Computed values

r²SCAN+U gives FePO4·H2O [C2/c] (remark: without LO-TO splitting) a top zone-centre optical mode of 2917 cm^-1.